Calculated properties

Nb₂PtSi₂ [Immm, No. 71]
functional: DFT (PBEsol)
formation energy: -0.79 eV per atom

BaVNiAs₂ [I4̄m2, No. 119]
functional: SevenNet-0 (machine-learned potential)
shear modulus (Hill average): 16.79 GPa
Young's modulus (Hill average): 45.43 GPa
elastic constant C11: 71.74 GPa
elastic constant C12: 41.26 GPa
elastic constant C13: 43.61 GPa
elastic constant C33: 64.23 GPa

RbIBr2 [R-3m]
functional: r2SCAN+D3(BJ)-ATM
static dielectric constant: 9.8

In₂BAs₂Sb [Imm2, No. 44]
functional: revTPSS
volume: 24.5 Å³ per atom